Within DFT (r2SCAN), the TiAl/ZnTe(001) interface is found to have a specific interface energy γ<sub>i</sub> of 0.730 J/m².
TiGe<sub>2</sub>(010) on top of SrS(100) was studied in r2SCAN+rVV10 with HSE06 band edges (remark: this method failed a lab check: a barrier's change between two metals on one substrate), where its electron Schottky barrier equals 0.885 eV and its hole Schottky barrier equals 2.53 eV.
RbTbS<sub>2</sub>(0001) covered by Zr<sub>2</sub>N<sub>2</sub>S(0001) was studied in r2SCAN+rVV10, where its W<sub>sep</sub> equals 0.271 J/m², its closest atomic contact across the interface equals 3.07 angstrom and its interface dipole potential equals 2.43 eV.
Within r2SCAN+rVV10, HfS<sub>3</sub>(001) covered by PbF<sub>2</sub>(110) is found to have a W<sub>sep</sub> of 0.245 J/m², a closest atomic contact across the interface of 3.35 angstrom and an interface dipole potential of 0.0352 eV.
Within DFT (r2SCAN), orthorhombic Nb<sub>2</sub>CuSi<sub>2</sub> (Immm) is found to have a W<sub>adh</sub> with Cu(001) (DFT, r²SCAN) of 3.31 J/m², a r2SCAN interface energy with Cu(001) of 0.83 J/m² and a W<sub>ad</sub>/W<sub>coh</sub> with Cu(001) (r2SCAN) of 0.95.
Within DFT (r2SCAN), NbW9 (P4/mmm) is found to have a bulk modulus B<sub>0</sub> of 303 GPa.
P42/mnm MoO2(100) on P-3m1 MgI2(0001), fit 2 was studied in r2SCAN+rVV10 (remark: this method failed a lab check: work of separation), where its W<sub>sep</sub> equals 0.255 J/m².
P-3m1 CaMg2N2(0001) on R-3m RbHoSe2(10-14) was studied in r2SCAN+rVV10, where its W<sub>sep</sub> equals 0.667 J/m², its closest atomic contact across the interface equals 2.19 angstrom and its interface dipole potential equals -0.668 eV.